Simulation summary

According to TASK, a Ge vacancy near the relaxed Si₀.₂₅Ge₀.₇₅(001)/SiO₂ interface (4.7 angstroms inside the Si₀.₂₅Ge₀.₇₅ from interface 2, at a site with 3 Ge and 1 Si bonds) (remark: one site in one model; one charge is only metastable; includes a wider rearrangement of the stack; not converged with the cell's size; a broken-symmetry spin state; the same calculation in HSE06 missed its lab check) has an energy of the -2/-3 transition level relative to the valence-band edge of Si₀.₂₅Ge₀.₇₅ of 0.87 eV.